compound  symmetry  case  functional  ionization potential [eV]
GaNa4I5  C2/m  (100) face, t_film = 6.6 Å  GGA-PBEsol  4.9